Calculated properties

At the ωB97M-V/SMD//B3LYP-D4 level, the cleavage of the Si–Si bond in the Si cluster model Si(OH)3-SiH2F by HF in water (3 additional explicit H₂O, etchant at 1 mol L⁻¹, associative reaction path) (remark: this method missed its lab check) shows a ΔG(separated reactants → product complex) at 25 °C of -126.7 kJ mol⁻¹.

At the transition-state theory on RPBE//r2SCAN+rVV10 level, the reaction GaCl(g) + H* → GaHCl* (insertion in a surface bond) at a surface In atom on H-terminated InN(0001) (H coverage of 3/4 monolayer, surface supercell of 1.30 nm²) (remark: not checked against measurements) shows a base-10 logarithm of the per-site rate (s⁻¹, per free site) of barrier crossing from the gas at 1 Torr and 550 °C of -0.1, a base-10 logarithm of the per-site rate (s⁻¹, per free site) of barrier crossing from the gas at 1 Torr and 700 °C of 0.2, a log₁₀ of the first-order rate constant for reaction from the adsorbed state, in s⁻¹, at 400 °C of 3.9, a log₁₀ of the first-order rate constant for reaction from the adsorbed state, in s⁻¹, at 550 °C of 5.5 and a log₁₀ of the first-order rate constant for reaction from the adsorbed state, in s⁻¹, at 700 °C of 6.6.

At the LAK on r2SCAN geometries level, a Ga atom (bonded to 4 O; 3.05 Å from the defect) at an O vacancy (charge 0; the missing O was bonded to 2 Ga and 1 Zn; nearest metals Ga at 1.7 Å, Zn at 1.9 Å, Ga at 2.9 Å, Ga at 3.0 Å and Ga at 3.6 Å) in amorphous Ga-Zn oxide (Ga:Zn = 1:1) (remark: such values missed their lab check; a learned potential made the glass; includes a lasting rearrangement of the glass) shows a C_Q(⁷¹Ga) of -18.7 MHz.

At the binary-encounter-Bethe (BEB) theory on Hartree-Fock orbitals with an ωB97M-V threshold level, gaseous NbS2 (name: niobium disulfide) (remark: not checked against measurements) shows a total EI cross section (8 eV) of 0.00537 Å² and a total EI cross section (10 eV) of 0.530 Å².

According to r2SCAN with HSE06 band edges, substitutional ruthenium on the zinc site in wurtzite zinc(II) oxide (remark: less sure for a partly filled d or f shell; the host's gap may be too narrow) has a charge-state transition level (2+/+) referenced to the VBM of 1.84 eV and a charge-state transition level (2+/+) under the CBM of 0.71 eV.

According to BEEF-vdW on rev-vdW-DF2 geometries, an ordered monolayer of the phosphonic acid C6H2F5O3P (R-PO(OH)2 → RPO3H* + ½ H2, R = pentafluorophenyl) on bare NiAl(110) (3.46 molecules per nm², 2 per cell) (remark: not checked against measurements) has an energy change per molecule on reaction of the gas with the uncoated surface (negative if energy is released) of -2.20 eV and a work function of the surface without the monolayer of 4.91 eV.

According to r2SCAN+rVV10//rev-vdW-DF2, the elementary step *Mo(CH3C(O)CHC(CH2)O)(acac) → *Mo(acac) + *CH3C(O)CHC(CH2)O over Mo(111) (acac: acetylacetonate) (remark: the same calculation in rev-vdW-DF2 missed its lab check; close to its periodic image, so may depend on the cell's size; the barrier may be far too high, as the path may not begin at the reactant's lowest pose) has a transition-state energy relative to the adsorbed reactant of 0.69 eV.

According to harmonic transition-state theory on rev-vdW-DF2, the reaction Cu(hfac)(cod)* → Cu(cod)* + hfac* on Al-terminated θ-CuAl2(001) precovered with 1.6 hfac per nm² (1.83 nm² cell, cod: 1,5-cyclooctadiene, hfac: hexafluoroacetylacetonate) (remark: this method missed its lab check on clean surfaces' barriers; the surface itself rearranges; the layer rearranges into a higher form than its reference, and a lower one may exist; an adsorbed state may be short-lived; it may split as it lands; the barrier may be far too high, as the path may not begin at the reactant's lowest pose; may be too fast, as any rise to the separated fragments isn't counted) has a log10(kf/s⁻¹) at 200 °C of 2.5, a log10(kf/s⁻¹) at 300 °C of 4.4 and a log10(kf/s⁻¹) at 400 °C of 5.8.

According to r2SCAN+rVV10, PH3 adsorbed on α-Al2O3(0001) fluorinated to 5.1 terminal (μ1) F and 5.1 bridging F per nm² (coverage 0.73 × 10¹⁴ cm⁻², molecular state) has a shortest interfacial P-Al bond, adsorbate P to substrate Al of 2.53 angstrom and a maximum adsorption-induced P–H bond length change of -0.017 angstrom.

At the HSE06-D3(BJ)//r2SCAN+rVV10 with a ωB97M-V cluster correction level, the etch step (*Ge)2(*GeH)Ge(OCH3) + HCl(g) → (*Ge)2GeCl(OCH3) + *GeH2 (HCl breaking the Ge-Ge dimer bond) on Ge(100)-(2×1), with one H on each dimer atom (1.28 nm² cell) (remark: r2SCAN+rVV10 missed its lab check on barriers) shows a ΔETS vs. isolated reactants of 1.33 eV and a reverse barrier height of 2.07 eV.

At the HSE06 band edges on the r2SCAN+rVV10 line-up level, the Mo(110)/wz-Al0.67Sc0.33N(0001)/Mo(110) heterostructure under short-circuit conditions (8 cation planes thick, ordered alloy with zigzag chains of the rarer cation, bcc Mo strained to fit the film, abrupt single-domain model, with Al in place of the metal of the electrode's first plane at its top interface, polarized away from the top interface) (remark: this method missed its lab check; an electrode reconstructed) shows an electron barrier height for polarization directed away from the interface of 1.07 eV, an electron injection barrier at the electrode to which the polarization points of 1.81 eV, a hole SBH at the interface on the tail side of the polarization vector of 3.25 eV and a hole injection barrier at the electrode to which the polarization points of 2.51 eV.

At the HSE06 on r2SCAN geometries level, an extra Zn atom in amorphous HfO2 (mean over cells' lowest sites) (remark: not checked against measurements; a learned potential made the glass; charge or spin leaves the guest in some cells; a charge between them is left out, as it didn't stay on the guest) shows a charge-state transition level (2+/0) referenced to the VBM of 4.04 eV.

According to RPBE on rescaled rev-vdW-DF2 geometries, In in place of one N atom in the top plane of the TiN(100) surface (In relaxes off the site) (remark: the same calculation in rev-vdW-DF2 missed its lab check on pure metals; run without spin, though it may be magnetic) has a defect formation energy of substitutional In at N site, μ_In from InH3(g) − 3/2 H2, μ_N from NH3(g) − 3/2 H2 of 0.19 eV.

At the level of a mean-field microkinetic model on optB88-vdW//rev-vdW-DF2 (worse than guessing on published processes), AB-type thermal ALD of Rh on Rh(100) (A = [RhCl(CO)2]2, B = SiH4) (doses: 10 Pa for 2 s then 100 Pa for 10 s, with 5 s purges) (remark: this model missed its lab check; the model has no sink for the precursor's carbon, so any that stays limits growth; some by-products' volatility is assumed; unlimited, CVD-like growth from an endless supply of gas) shows a net growth per cycle (GPC) of Rh at 300 °C of 110 atoms/nm² and a net growth per cycle (GPC) of Rh at 400 °C of 1900 atoms/nm².

At the r2SCAN+rVV10 level, the reaction Si-O + CH3OH → Si-OCH3 + H-O of one molecule with one Si-O bond in phosphosilicate glass with one P to eight Si (modelled as Si32P4O74) (at one 1.61 Å bond picked as typical, with the attacked Si bonded to 4 O, and the leaving O to 2 Si at an angle of 162° to the bond) (remark: the glass is a bond-switching model) shows a ΔZPE of the pre-reaction complex (vs. free molecule + bare glass) of 0.05 eV, a zero-point energy correction to the transition-state energy relative to the free gas and the empty glass of 0.01 eV and a zero-point contribution to the energy of reaction (referenced to the isolated molecule and pristine glass) of 0.07 eV.

At the PBEsol on rescaled r2SCAN geometries level, the bound B–vacancy pair, with the vacancy on the Al site, in Ru2Al3 (No. 139) (most favorable of the nonequivalent Al sites, B surrounded by 4 Ru and 1 Al atoms) (remark: not checked against measurements) shows a binding energy of interstitial boron to the vacancy excluding ZPE (positive for attraction) of 2.92 eV and an Eb(B–vacancy) for interstitial B (positive = bound, incl. r²SCAN ZPE) of 2.96 eV.

At the r2SCAN+rVV10 level, a Zr atom (bonded to 3 N, H and 2 C, and to W of the surface) of intact adsorbed ZrCp(NMe2)3 on bare W(110) surface (adsorbate coverage of 0.88 per nm²) (remark: partly dissociated, with a bond stretched by over 18%) shows a length of the shortest zirconium–nitrogen bond of 2.13 angstrom, a longest Zr–N bond of 2.22 angstrom, a Zr-H bond distance of 2.21 angstrom, a length of the shortest zirconium–carbon bond of 2.27 angstrom, a longest Zr–C bond of 2.55 angstrom and a bond length between adsorbate Zr and surface W of 2.96 angstrom.

At the ωB97X-D3(BJ) level, the product complex for the gas-phase ligand-exchange reaction ReF6 + Zn(C2H5)2 → Re(C2H5)F5 + Zn(C2H5)F (calculated as a doublet) shows a sum of atomic spin populations over the first reactant of 1.01.

At the r2SCAN-D4//ωB97X-D3(BJ) level, the gas-phase dissociative electron attachment e⁻ + MoO2(NH2)(iPr-amd) → MoO(NH2)(iPr-amd)⁻ + O (iPr-amd: N,N'-diisopropylacetamidinato) (remark: not checked against measurements) shows a thermochemical onset at 0 K of 5.95 eV.

At the LAK with a full core hole on r2SCAN geometries level, an O atom (neighbours Ga at 1.87 Å (which has 5 O), In at 2.13 Å (6 O), In at 2.20 Å (6 O), In at 2.31 Å (6 O)) in amorphous In-Ga oxide (In:Ga = 1:1) (defect-free, quenched sample 7, 1 eV broadening, energy scale calibrated to ZnO's measured peak) (remark: such values missed their lab check; a learned potential made the glass) shows an O K-edge absorption onset at a cross section of 0.25 Mb of 532.10 eV, a centroid energy of the O K-edge absorption spectrum between 528 and 548 eV of 538.77 eV, an O K-edge NEXAFS peak position (1st of 3) of 533.7 eV, an O K-edge XAS peak position (peak 2 of 3) of 537.8 eV and an O K-edge absorption peak energy (3rd of 3 peaks) of 540.2 eV.

At the DD-r2SCAN level, a sulfur–carbon defect pair (S_As–C_As) in ZB gallium(III) arsenide (ground-state structure at each charge state q) shows a relaxation volume of the defect with charge 0 of -29.5 Å³, a minimum dE_f/dε over defect orientations for biaxial tensile strain in the (001) plane, charge state 0 of 150 meV/%, an upper bound over defect orientations of the formation energy change per unit tensile biaxial strain in the (001) plane, defect charge 0 of 162 meV/%, a minimum ∂E_form/∂ε over orientations, uniaxial tension along [110] with lateral relaxation, charge state 0 of 66 meV/% and a highest slope of formation energy vs. tensile strain among defect orientations, uniaxial stress along [110], charge 0 of 84 meV/%.

According to binary-encounter-Bethe (BEB) theory on G0W0 levels//ωB97X-D3(BJ), gaseous TeHMe (name: hydrido(methyl)tellurium) (remark: this method missed its lab check) has a peak electron-impact TICS of 9.48 Å².

At the CCSD(T)//ωB97X-D3(BJ) level, the gas-phase dissociative electron attachment e⁻ + PMe2(NEt2) → PMe2⁻ + NEt2 (remark: not checked against measurements) shows a thermochemical onset at 0 K of 2.34 eV.

At the r2SCAN+rVV10 level, a threefold-coordinated C atom on a top-layer Si site (three C neighbors, one dangling bond) near the polar 4H-SiC/SiO2 interface in model 4 (0.9 Å into the 4H-SiC from interface 1, the Si face, (0001), of 4H-SiC against SiO2, total charge 0, reaction: C-Cl + H2O → C-OH + HCl) (remark: one path at one site in one model; an end point may not be fully relaxed; the path dips below its start; not checked against measurements) shows an Ea (forward) of 2.22 eV and a reaction energy of 0.14 eV.